According to r2SCAN meta-GGA, F diffusion along the Σ7 (321)[-111] symmetric tilt grain boundary in bcc Mo (remark: this method missed its lab check) has a substitutional F energy relative to the most stable F site there of 0.88 eV and an interstitial F energy relative to the most stable F site there of 0.00 eV.
At the rev-vdW-DF2 level, migration of F atoms through the bulk rhodium lattice (remark: the same calculation in r2SCAN missed its lab check) shows a substitutional F energy relative to the most stable F site there of 0.00 eV, an energy of the F_Rh–v_Rh pair above the most favourable F configuration there of 0.90 eV and an interstitial F energy relative to the most stable F site there of 1.54 eV.
According to RPBE, F diffusion along the (11-22)[1-100] symmetric tilt grain boundary in hcp Ru (remark: the same calculation in r2SCAN missed its lab check) has a substitutional F energy relative to the most stable F site there of 0.00 eV and an interstitial F energy relative to the most stable F site there of 1.13 eV.